DFT results

Task: estimate the DFT-HSE06 result for In on Hf's site next to Si on Hf's site in monoclinic HfO2 in P21/c (charge 0, spin 1/2, about C1 symmetry, nucleus: Hf with 7 O at 2.03 to 2.25 Å, 2.22 Å from the atom with the most spin) (remark: a lower, rearranged state exists; the isotropic part lacks core polarization).
Answer: principal ¹⁷⁷Hf hyperfine value (smallest in size) -20.5 MHz, principal ¹⁷⁷Hf hyperfine value (middle in size) -21.9 MHz and principal ¹⁷⁷Hf hyperfine value (largest in size) -23.2 MHz

Task: estimate the r2SCAN+rVV10 result for F₂ adsorbed on an α-cristobalite SiO₂(101) slab carrying 4.9 F per nm² (molecular adsorbate, areal density 0.61 nm⁻²).
Answer: net Bader charge on the adsorbate -0.01 e and vacuum level shift on adsorption -0.02 eV

Task: estimate the HSE06 on r2SCAN geometries result for Zr-substituted GaN (P63mc, Ga-site dopant fraction 2.78%, dopant concentration 1.2×10²¹ cm⁻³) (periodically doped with neutral impurities, r2SCAN cell parameters from before doping, excluding SOC) (remark: not checked against measurements).
Answer: Fermi level above the conduction band edge (undoped host with as many electrons in jellium) 1.370 eV

Q: What does rev-vdW-DF2//r2SCAN+rVV10 give for the etch step (*Si)2(*SiH)Si• + SF4(g) → (*Si)2(*SiH)SiF + SF3(g) (the dangling bond taking F from SF4) on silicon (100) surface in the 2×1 reconstruction with one hydrogen atom at each end of every dimer (1.18 nm² supercell) (remark: r2SCAN+rVV10 missed its lab check on barriers; semilocal DFT tends to lower or remove radicals' barriers)?
A: The activation barrier (from the adsorbed state) is 0.32 eV, the transition-state energy (relative to the separated reactants) is -0.27 eV and the reverse barrier (from the adsorbed products) is 1.78 eV.

Task: estimate the PBEsol on HSE06 geometries result for the Fe_Ga–Zn_Ga pair in hexagonal gallium nitride (charge -1, spin 5/2, about Cs symmetry, nucleus: Ga with 4 N at 1.91 to 1.96 Å, 3.16 Å from the atom with the most spin, mean of 2 alike) (remark: the isotropic part lacks core polarization).
Answer: isotropic ⁶⁹Ga hyperfine coupling a 13.5 MHz and axial ⁶⁹Ga hyperfine coupling b (A∥ = a + 2b) 1.67 MHz

Task: estimate the r2SCAN ΔSCF on r2SCAN+rVV10 geometries result for a B atom (in BF2; bonded to 2 F, and to N of the surface) of reacted BF3 (split into BF2 (on Al and N) and F (on Al)) on bare AlN (101̄0) substrate (adsorbate coverage of 1.08 per nm²) (remark: not checked against measurements; other products may be lower).
Answer: initial-state part of the B 1s shift (relative to B bonded to 3 F in gaseous BF3) -0.81 eV

Task: estimate the RPBE//rev-vdW-DF2 result for the cleavage of CH₃OH* into CH₂OH* and H* on the (0001) face of ruthenium predosed with 1.9 chd per square nanometre (1.59 nm² cell, chd: 1,3-cyclohexadiene) (remark: any barrier to entering the layer is left out).
Answer: energy of the transition state relative to the gas-phase reactant 1.12 eV

Task: estimate the r2SCAN+rVV10//rev-vdW-DF2 result for dissociation of adsorbed SiHCl₃ into adsorbed SiCl₃ and adsorbed H on Ni-terminated δ-Ni₂Si(100), axes ordered b < a < c, at a CO precoverage of 5.7 nm⁻² (1.05 nm² surface supercell) (remark: the same calculation in rev-vdW-DF2 missed its lab check on clean surfaces' barriers; the layer rearranges into a higher form than its reference, and a lower one may exist; it may split as it lands).
Answer: activation barrier from the adsorbed reactant 0.20 eV

Task: estimate the transition-state theory on PBEsol result for isolated Al_ad on Pt(111) (biaxial tension, ε = 3%) (remark: not checked against measurements; the prefactor is assumed, and may be tenfold off).
Answer: rate per path of exchange with a surface atom (25 °C) 6.0 s⁻¹, rate per path of exchange with a surface atom (100 °C) 1500 s⁻¹, rate per path of exchange with a surface atom (250 °C) 840000 s⁻¹ and rate per path of exchange with a surface atom (400 °C) 2.8e+07 s⁻¹

Q: What does HSE06 on r2SCAN geometries give for a Zn atom (bonded to 4 O and 1 H; to 4 O without the defect; 1.99 Å from the defect) at an O vacancy holding one H (charge +1; as H on metal; the missing O was bonded to 2 Ga and 1 Zn; nearest metals Ga at 1.7 Å, Zn at 2.2 Å, Ga at 2.9 Å, Ga at 3.0 Å and Zn at 3.3 Å) in amorphous In-Ga-Zn-O (In:Ga:Zn = 1:2:1) (remark: such values missed their lab check; a learned potential made the glass; includes a lasting rearrangement of the glass)?
A: The quadrupole coupling C_Q of ⁶⁷Zn is -27.1 MHz.

Q: What does DFT-r2SCAN give for the point defect Pd_Y in trigonal yttrium oxyfluoride (remark: the spin is unsure)?
A: The local moment on the Pd atom (charge 0, in its PAW sphere) is 0.56 μB and the local moment on the Pd atom (charge -2, in its PAW sphere) is 0.74 μB.

Q: What does HSE06 on r2SCAN+rVV10 geometries give for polar orthorhombic (Pca21) HfO2 with La on 12.5% of the cation sites and compensating vacancies on 3.12% of the O sites, with the dopants clustered on neighbouring sites (stress-free, Hf28La4O62 cell, lowest unconstrained path found for polarization reversal in 32 formula units) (remark: not checked against measurements; the polar phase is strongly distorted)?
A: The switching barrier is 5.5 meV per formula unit.